First-principles data

* CaMg5La2 [I4/mmm], (100) surface, 12.4 Å film: hybrid DFT (HSE06) E$_{vac}$ − E$_F$ 3.07 eV
* FeCoPt$_2$(100) slab [I4/mmm], 7.5 Å thick film: DFT (PBEsol) E$_{vac}$ − E$_F$ 5.08 eV
* Y$_5$Ir$_4$Ni(110) slab [P4/mmm], 9.4 Å thick film: DFT (r2SCAN) E$_{vac}$ − E$_F$ 3.53 eV
* Sc$_6$MnAs$_2$, (10-10) surface slab, thickness ≈ 12 Å, indices referred to the ordered cell, Hf substituted for the outermost Sc: DFT (r2SCAN) E$_{vac}$ − E$_F$ 3.59 eV
* NiAl$_2$, (100) surface slab, ~8 Å slab cut parallel to the {100} planes of the tetragonal parent structure: HLE17 E$_{vac}$ − E$_F$ 5.10 eV
* CrCo$_3$(111) slab [Pm-3m], 8.0 Å thick film: DFT (PBEsol) (remark: doubtful) E$_{vac}$ − E$_F$ 5.20 eV
* NbGe(001) slab [P2$_1$3], 10.2 Å thick film: DFT (LDA) E$_{vac}$ − E$_F$ 4.35 eV
* ScAlGe(100) slab [C2/m], 16.4 Å thick film: DFT (PBEsol) E$_{vac}$ − E$_F$ 3.52 eV
* Y$_2$Rh$_2$Zn(100) slab [C2/c], 9.5 Å thick film: r²SCAN+rVV10 E$_{vac}$ − E$_F$ 3.37 eV
* CaAu$_2$AgAl$_2$(11-20) slab [P-3m1], 4.4 Å thick film: rMS-RPBEl E$_{vac}$ − E$_F$ 3.92 eV
* Ti$_3$Rh(001) slab [Cmcm], 4.4 Å thick film: vdW-DF3-opt1 E$_{vac}$ − E$_F$ 4.18 eV
* Sc$_3$RhNi$_2$(110) slab [P4/mmm], 6.6 Å thick film: r²SCAN+rVV10 E$_{vac}$ − E$_F$ 3.89 eV
* α-NaHg(001) slab, 7.7 Å thick film: r²SCAN+D4 (remark: doubtful) E$_{vac}$ − E$_F$ 2.88 eV
* Sc3Zr [P-6m2], (11-20) surface, 9.8 Å film: DFT (LDA) E$_{vac}$ − E$_F$ 3.24 eV
* rock-salt zirconium mononitride(110) slab [Fm-3m], 9.7 Å thick film: optB86b-vdW E$_{vac}$ − E$_F$ 3.05 eV; vs experimental value: ZrN (Fm-3m): work function = 3.9 eV
* PoBiBr [P3m1], ultrathin sheet, 3 layers thick: r²SCAN+D3(BJ) (remark: doubtful: the k-mesh, or the interpolation on it, may be too coarse) E$_{vac}$ − E$_F$ 3.67 eV